Calculated properties

SnSSe, neutral Sn vacancy (next to 4 S and 2 Se) in a sheet, 27 atoms per supercell / RPBE (remark: doubtful) / electron affinity (EA) 4.8 eV
Hg₄SeTe₂S in No. 6 / PET-OMat-S (machine-learned potential) / B0 37 GPa
Hf₂TiC₃ in No. 139 / r2SCAN / lattice parameter a 3.223 Å / unit-cell edge length c 13.62 Å
Ga3Al2InSb6 in Cm / r2SCAN (remark: doubtful: the cells may differ in a second way, such as a distortion that only some of them made, so their differences needn't come from the stated change) / volume 24 Å^3/atom
ZnSc2O4 in R3m / PBEsol / volume 12 Å^3/atom
(101) NaGaSe₂ surface in No. 140, film thickness 4.9 Å / PBE0@PBE / theoretical minimum vertical band gap 3.438 eV
W₂MoS₃Se₃ in No. 8 / HSE06@PBE / theoretical VBM–CBM gap 1.3 eV
(0001) MoRu₃ surface in No. 194, film thickness 8.6 Å / r2SCAN / density of states within about 0.2 eV of the Fermi energy 0.948 states/eV per atom
Hf₃S₃TeSe₂ in No. 157 / GLLB-SC / CBM effective mass 0.54 m₀
Mg₂CdO₃ in No. 71 / PBE0@PBE / theoretical VBM–CBM gap 3.7 eV
HfTa₂C₃ in No. 139, substitutional Zr impurity at the Hf site, 20% Zr-doped / TPSS / density of states within about 0.4 eV of the Fermi energy 0.293 states/eV per atom
CdTe / B3LYP / theoretical VBM–CBM gap 1.7 eV; vs lab value: band gap 1.45 eV (298 K)
(110) VCo₂Si surface in No. 225, film thickness 4.0 Å / RPBE / magnetization M 0.2 μ_B/atom
InPbTe₂ in No. 166, substitutional Cl impurity at the Te site, 7.14% Cl-doped / LDA / density of states within about 0.4 eV of the Fermi energy 0.413 states/eV per atom
delta-Pd₂Al₃ in No. 164, neutral interstitial B, 30-atom host supercell, Al-rich regime / PBE / E_form 2.5 eV
Li2PbGeS4 in I-42m, (100) surface, 16.2 Å film / PBEsol / theoretical minimum vertical band gap 2.046 eV
Cu2Sb, (001) film, about 12 Å thick, with Ge for the outermost Sb / PBE / avg. NN distance rNN 2.562 Å / thickness between the outermost atoms 9.483 Å / distance from a substituted site to the nearest host atom in the film 2.603 Å
TiSnS₄ in No. 156, substitutional Ga impurity at the Sn site, sublattice concentration 1/4 / PBE+D3(BJ) / lattice parameter a 3.511 Å / unit-cell edge length c 11.13 Å / mean distance between the dopant and its 6 nearest neighbours 2.460 Å / per-atom volume change ΔV/V0 -4.100 %
SnSi₂Ge₃ in No. 156 / optB88-vdW / density of states within about 0.4 eV of the Fermi energy 0.071 states/eV per atom
Pb2SnSe3 in P2/m, neutral Se vacancy (site 4 of 4), 24-atom cell, from the pure elements / PET-OMAD-S (machine-learned potential) / E_form 2.1 eV
Mn₂CoGaN in No. 123 / PBE / magnetization M 0.6 μ_B/atom
NaBi in No. 123, neutral Bi vacancy, 32-atom host supercell, Bi-rich regime / PET-OMat-S (machine-learned potential) / E_form 0.6 eV
In, (001)-oriented slab, ca. 7 Å thick, outermost indium exchanged for nickel / PBE / avg. NN distance rNN 2.440 Å / thickness between the outermost atoms 2.333 Å / distance from a substituted site to the nearest host atom in the film 2.654 Å
(112̄0) Hg₂Zn₃S₅ surface in No. 160, film thickness 7.8 Å / PBEsol / theoretical minimum vertical band gap 1.501 eV
Mg₂SnSiN₄ in No. 82 / LDA / theoretical maximum bandgap in the neighbourhood of the Fermi energy 2.276 eV / theoretical ε(lowest unoccupied) − ε(highest occupied) 2.276 eV
(100) Sb₂POCl surface in No. 129, film thickness 7.8 Å / PBE / electron affinity (EA) 4.2 eV
tetragonal perovskite PbTiO₃, neutral Ti interstitial, 30-atom supercell, elemental reference states / PBEsol / E_form 1.4 eV
Cr₃Fe₄ in No. 12 / SevenNet-0 (machine-learned potential) (remark: without LO-TO splitting) / maximum zone-center phonon frequency (no LO-TO splitting) 234 cm-1
MnFe3 in P-6m2, neutral Fe vacancy (next to 12 Fe), 36-atom cell / PBE / density of states within about 0.4 eV of the Fermi energy 1.345 states/eV per atom
Sc₃InGa₂N₆ in No. 12 / PBE (remark: doubtful: it includes the strain energy of another functional's geometry) / enthalpy of formation -0.8 eV atom⁻¹
(0001) 4H-Ge surface, hydrogen-terminated film, 6.6 Å thick / PBEsol / electron affinity (EA) 3.9 eV
(112̄0) GaAlN₂ surface in No. 160, film thickness 4.7 Å / LDA / E_vac − E_VBM 5.6 eV